Ti2AmO6 (C2/m) by r²SCAN → electric field gradient V_zz at Ti -0.85 ×10²¹ V/m², EFG asymmetry (Ti) 0.38, Ti quadrupolar coupling magnitude 5.10 MHz, maximum titanium nuclear quadrupole resonance (NQR) frequency 1.08 MHz
C13H8BrNO3S (P-1) by r2SCAN+rVV10 → electric field gradient V_zz at N -2.46 ×10²¹ V/m², EFG asymmetry (N) 0.12, N quadrupolar coupling magnitude 1.21 MHz, maximum nitrogen nuclear quadrupole resonance (NQR) frequency 0.946 MHz, electric field gradient V_zz at S 15.8 ×10²¹ V/m², EFG asymmetry (S) 0.53